DFT results

compound & space group & functional & result \\
\hline
LaBS$_{3}$ & Pna2$_{1}$ & DFT-r2SCAN & absolute value of the nuclear quadrupole coupling constant of boron 2.44 MHz; highest-frequency B NQR line 1.22 MHz \\
CaIr2Al5 & Immm & DFT-r2SCAN & interband ε$_{2}$ at 3 eV 11; interband ε$_{2}$ at 5 eV 7.9 \\